Computed values

Hf-doped rutile TiO$_{2}$ (1 Hf replacing Ti in 8 formula units), (110) epilayer, in-plane biaxial strain -2%, space group C2/m, rutile prototype axes a ≤ b, monodomain, strain clamped, T = 0 K / DFT-LDA (remark: the same calculation in r2SCAN+rVV10 missed its lab check; a very soft mode makes the permittivity uncertain normal to the film; for one orientation of the dopants; undoped rutile TiO2 comes out much too soft) / mean static permittivity 164 / static permittivity normal to the film 327 / static permittivity along a 198 / static permittivity along b 198 / static permittivity along c 97.5
Zr [P63/mmc], Si on Zr's site at the I2 stacking fault on (0001) / r²SCAN (remark: this method missed its lab check) / change in the fault energy per 1% of sites (estimated for a dilute random solution) -21.3 mJ/m²
β-Si3N4 [P63/m], vacancy of N, charge 0, spin 1/2, on the N site with 3 Si at a mean 1.73 Å, about Cs symmetry, nucleus: Si with 3 N at 1.76 to 1.80 Å, 3.02 Å from the atom with the most spin / PBEsol on HSE06 geometries / net spin on the atom (in its Voronoi cell) 0.105 electrons
the gas-phase reaction ScCp2Et → ScCp2 + Et / ωB97M-V//PBE0-D3(BJ) (remark: not checked against measurements) / bond dissociation enthalpy at 298 K 244.6 kJ/mol / Gibbs energy of reaction at 298 K and 1 bar 183 kJ/mol / Gibbs energy of reaction at 500 K and 1 bar 143 kJ/mol / Gibbs energy of reaction at 700 K and 1 bar 104 kJ/mol
α-cristobalite SiO2(101) with 2.4 OSiMe3 and 2.4 OH per nm², Sn atom (in C4H12N2Sn, which has no bond to the surface; bonded to 2 N) of reacted Sn(NMe2)4 (split into C4H12N2Sn (with no bond to the surface), C2H6N (on Si) and C3H9N (with CH3 from the slab, with no bond to the surface)), coverage 0.61 per nm² / HSE06 ΔSCF on r2SCAN+rVV10 geometries (remark: not checked against measurements; one of several forms of this termination; other products may be lower) / core-level Sn 3d5/2 binding-energy shift (relative to Sn bonded to 4 N in gaseous Sn(NMe2)4) -1.47 eV
gaseous Fe(CO)4 / ωB97X-D3(BJ) / dipole moment 1.17 D
wurtzite GaN with 41.7% Lu on the cation sublattice, no applied stress, one SQS realization with cell contents Ga$_{28}$Lu$_{20}$N$_{48}$ / r2SCAN+rVV10 / mean Born effective charge of Ga (perpendicular to c) 2.75 e / mean Born effective charge of Ga (along c) 2.82 e / mean Born effective charge of Lu (perpendicular to c) 2.83 e / mean Born effective charge of Lu (along c) 3.15 e / mean Born effective charge of N (perpendicular to c) -2.78 e / mean Born effective charge of N (along c) -2.96 e
wz-CoO(0001) with 5.7 bridging OH nm⁻², as a model of the native oxide on cobalt, bis(ethylcyclopentadienyl)ruthenium adsorbed on a full inhibitor layer of acetic acid (bound by AcOH + OH* → C2H3O2* + H2O; 5.7 per nm²), less one molecule per cell,, cell footprint 1.40 nm² / transition-state theory on rev-vdW-DF2//r2SCAN+rVV10 (remark: not checked against measurements; this method nearly closes the oxide's gap; with estimated vibrations) / log10 of the rate constant of molecular desorption in s⁻¹ (150 °C) 11.8
first intermediate in the aqueous cleavage of the Ge-O bond of Ge(OH)3-OSiH3 (a cluster model of SiGe's oxide) by HF with H3O⁺, 3 further explicit waters, etchant at 1 mol/L, its parts already together, associative path; at this point: adduct / B3LYP-D4/C-PCM / Ge-O distance (bond to the leaving group) 1.861 Å / Ge-F distance (new bond) 1.876 Å / angle between the new bond and the bond to the leaving group 179 degrees
the aqueous conversion of [BiCl4(H2O)2]⁻ (octahedral, singlet) to [BiCl4(H2O)]⁻ (square pyramidal, singlet), balanced by liquid water / LC-ωPBE-D3(BJ)/SMD//B3LYP-D4 with no outer waters (remark: not checked against measurements) / standard Gibbs energy change at 25 °C -10.1 kJ/mol
water attack on cluster-modeled SiO$_{2}$ (Si(OH)F$_{2}$-OSi(OH)$_{3}$) with Si-O bond rupture in aqueous solution, associative route in pure H₂O, 3 explicit waters in addition to the reactants / LC-ωPBE-D3(BJ)/SMD//B3LYP-D4 (remark: this method missed its lab check) / Gibbs energy of the third intermediate relative to the separated reactants (adduct, 25 °C) 33.7 kJ/mol / Gibbs energy of the fourth transition state relative to the separated reactants (Si-O breaks, 25 °C) 40.3 kJ/mol / Gibbs energy of the product complex relative to the separated reactants (25 °C) 13.8 kJ/mol
gas-phase ligand exchange via proton transfer AlF$_{3}$ + HN(CH$_{3}$)$_{2}$ → Al(N(CH$_{3}$)$_{2}$)F$_{2}$ + HF / PBE0-D3(BJ)//ωB97X-D3(BJ) / reaction enthalpy at 298 K 74.0 kJ/mol